Simulation summary

cubic ZrV2O7 (Pa-3) by SCAN+rVV10 (remark: doubtful: it includes the strain energy of another functional's geometry) -> enthalpy of formation -3.0 eV atom⁻¹
Cr3W4CN6 (P3m1), V substituting for W (site 3 of 4), 8.33% V by SOGGA -> D(E) averaged from about 0.4 eV below to about 0.4 eV above E_F 0.609 states/eV per atom, spin polarisation of the electronic states near the Fermi level 2.06 %, maximum site-projected spin moment 0.122 μB
Co2Al (Cmmm), (100) surface, 8.0 Å film by PBEsol -> net spin moment 0.7 μB per atom
hexagonal PtAuAg2(11-20) surface (P-6m2), thickness t = 7.0 Å by EAM (force field) -> specific surface energy 1.4 J/m²
trigonal Y3PdNiCuAl3 (P3), neutral antisite Pd on the Al sublattice, 27-atom simulation cell by HSE06 -> D(E) averaged from about 0.4 eV below to about 0.4 eV above E_F 0.534 states/eV per atom
beta-CaB2H8 (P4_2/m), neutral Li interstitial defect, 44-atom cell, μ_i = μ_i(pure element) by PET-OMat-S (machine-learned potential) -> E_form -0.5 eV
rhombohedral ZnInPS (R3m), Ag substituting for Zn, 1 in every 7 substituted by r2SCAN -> ΔE_sub 1.8 eV
monoclinic Ca2Ge3O8(110) surface (C2/m), thickness t = 10.3 Å by LDA -> ionization potential 6.9 eV